Q: What does PBEsol on HSE06 geometries give for interstitial Ru in diamond cubic Si in Fd-3m (charge -1, spin 1/2, about D2d symmetry, nucleus: Si with 4 Si at 2.31 to 2.38 Å and 1 Ru at 2.44 Å, 2.44 Å from the atom with the most spin, mean of 4 alike) (remark: the isotropic part lacks core polarization)?
A: The ²⁹Si isotropic hyperfine coupling constant is -6.84 MHz and the ²⁹Si anisotropic hyperfine parameter b (with A∥ = a + 2b) is -7.12 MHz.